compound; theory; remark; adatom migration barrier for hopping in the second most favourable direction [eV]
single Al atom adsorbed on clean orthorhombic NiSi(010) (Pnma axes, b shortest); rev-vdW-DF2; "the same calculation in r2SCAN+rVV10 missed its lab check on barriers; probably depends on the cell's size; the thin slab distorts; the surface is metastable, as it has a lower form"; 1.135